formula & symmetry & system & method & remark & result & measured \\
\hline
RbNpBr$_{6}$ & C2/m & - & r²SCAN+rVV10 & - & calculated least direct gap 0.66 eV; calculated band gap with spin-orbit coupling 0.66 eV & - \\
bcc Fe(100) surface & - & Fe termination above Fe & DFT-r2SCAN & - & surface energy 2.35 J/m² & Fe (δ, Im-3m): mean surface energy 2.22 J/m² (high temperature, near melting point) \\
Er$_{2}$Ru$_{3}$Ge$_{5}$(010) surface & Ibam & Ge termination above Ru & DFT-r2SCAN & - & surface energy 1.45 J/m² & - \\
2H-MoS$_{2}$ & P6$_{3}$/mmc & interstitial hydrogen atom & DFT-HSE06 & shallow levels aren't counted & highest stable charge 1 e; lowest stable charge -1 e & - \\
diamond-cubic Ge & Fd-3m & interstitial O next to interstitial O & DFT-r2SCAN & - & binding energy (positive if they attract) (O_i(0) + O_i(0) → O_i–O_i(0)) 0.52 eV & - \\
Ca$_{2}$MgZnBi$_{4}$ & I$\bar{4}$m2 & neutral vacancy on the calcium sublattice, Ca-rich chemical potentials & r²SCAN+rVV10 & - & unrelaxed formation energy 3.01 eV & - \\
Cu$_{3}$Co(PO$_{4}$)$_{4}$(010) surface & Pm & 1.5 O (out of 2 O) termination above CuCoP$_{2}$O$_{4}$ & DFT-r2SCAN & - & work function 7.57 eV & - \\
Zn$_{4}$TeSe$_{3}$ & P$\bar{4}$3m & fluorine atom occupying a tellurium lattice site & r²SCAN+rVV10 with HSE06 band edges & - & emission width at 300 K (hole capture at charge -1) 0.41 eV & - \\
Cu2Zn0.083Mg0.917SiSe4 & Pmn21 & random alloy & DFT-r2SCAN & - & formation energy -0.63 eV per atom & - \\
Zn$_{3}$In$_{2}$Se$_{6}$ & P3m1 & - & r²SCAN+rVV10 & - & exfoliation energy 52.5 meV/Å²; exfoliation energy 67 meV/atom; exfoliation energy from a better stacking 57.2 meV/Å²; layer states at Fermi level 0.21 per eV per atom; layer band overlap 0.47 eV & - \\
AgAlP$_{2}$S$_{6}$ & Fdd2 & nitrogen atom occupying a sulfur lattice site, 16b site (0.02, 0.24, 0.5), under growth conditions most favorable to the defect & r²SCAN with HSE06 band edges & - & formation energy with Fermi level in mid gap 1.45 eV & - \\
AgGaSiS$_{4}$ & I$\bar{4}$ & gallium antisite on the silicon site & DFT-HSE06 & further charges may be stable & transition level above valence band (+1/0) 0.08 eV; transition level below conduction band (+1/0) 3.48 eV; transition level above valence band (0/-1) 0.46 eV; transition level below conduction band (0/-1) 3.10 eV & - \\
In(NO$_{3}$)$_{3}$ & Cc & hole self-trapping & DFT-r2SCAN & - & trapping energy 1.37 eV; level above valence band 3.27 eV; distortion energy 1.90 eV & - \\
Ca$_{2}$MnSbO$_{6}$ & P2$_{1}$/m & - & r²SCAN+U & - & nearest neighbours (Sb–O) 1.95 Å; nearest neighbours (Mn–O) 1.96 Å; nearest neighbours (Ca–O) 2.31 Å & - \\
alpha-Al2O3 & R-3c & Li on Al's site & DFT-HSE06 & the host may rearrange around Li_Al(+1) & transition level above valence band (+1/0) 0.80 eV; transition level below conduction band (+1/0) 7.30 eV & - \\
BaYCuTe$_{2}$Se & Cmcm & nitrogen atom occupying a selenium lattice site, at the defect's most favorable μ limit & r²SCAN+rVV10 with HSE06 band edges & - & formation energy with Fermi level at valence band top (charge 0) 3.10 eV; formation energy with Fermi level at valence band top (charge -1) 3.13 eV & - \\